Computed values

With HSE06@PBE, we obtain for GaAl2As3 (space group No. 44) a theoretical band gap E_g of 2.1 eV. As measured, Bi2Te2Se (R-3m) has a formation enthalpy of -112 kJ/mol, or -0.232 eV/atom. Calculations on Bi2Te2Se (space group No. 166) with SCAN (remark: doubtful: it includes the strain energy of another functional's geometry) yield a formation energy per atom of -0.2 eV atom⁻¹. Calculations on Li2Ca2SbAs (space group Pmm2) with DFT-PBE yield a mean atomic volume of 24 Å3/atom. With optB88-vdW, we obtain for a (110)-oriented surface of Nb2SiC (space group No. 123) (7.3 Å thick) an E_vac − E_F of 4.6 eV.